Task: estimate the PBEsol+U result for ordered SrHf0.5Ti0.5O3 (Fm-3m) (remark: doubtful: the cell and its end members may not have kept one structure).
Answer: energy relative to the composition-weighted average of SrTiO3 and SrHfO3 in their Pm-3m forms -1.225 meV atom⁻¹